Simulation summary

Ba2BrCClN2 in Cm by rSCAN (remark: doubtful: it includes the strain energy of another functional's geometry) → enthalpy of mixing ΔH_mix from the C2/m end members Ba2CN2Br2 and Ba2CN2Cl2 5.95 meV per atom